Crystal & Symmetry & System & Theory & Remark & ΔHf [eV per atom] \\
\hline
Co₄MoTi & F4̄3m, No. 216 & - & optB88-vdW & doubtful: it includes the strain energy of another functional's geometry & -0.13 \\
Al₃In₄P₇ & R3m, No. 160 & - & DFT-PBE & - & -0.37 \\
WMo3Se8 & P-6m2 & - & DFT (LDA) & - & -0.68 \\
HfSiC2 & P3m1 & - & DFT-PBE & doubtful: it includes the strain energy of another functional's geometry & -0.11 \\
2H-copper indium oxide & - & - & PW91 & doubtful: it includes the strain energy of another functional's geometry & -1.15 \\
ZrMoN2 & P-6m2 & - & DFT (r2SCAN) & - & -1.00 \\
Zn₄MgO₅ & P3m1, No. 156 & P3m1 configuration, 20% heteroatomic pairs & MACE-MPA-0 (machine-learned potential) & - & -1.81 \\
Ni₃Co & P6₃/mmc, No. 194 & - & DFT-PBEsol & - & 0.02 \\
NiAgPBr & R3m, No. 160 & - & DFT-PBEsol & - & -0.10 \\
Mo₂GeSi₃ & Aem2, No. 39 & - & DFT-PBE & - & -0.37 \\
Al3SbP2As2 & Fmm2 & - & DFT-PBE & - & -0.25 \\
Ni4GeSi & P-6m2 & - & DFT-PBE & - & -0.37 \\